Computed values

At the HSE06 level, chromium palladium antimonide (Cr2Pd9Sb) (P4/mmm) shows a N(E) within ~0.4 eV of EF of 0.492 states/eV per atom, a spin polarization near the Fermi level of 11.63 % and a max. atomic spin moment ms of 3.560 μB.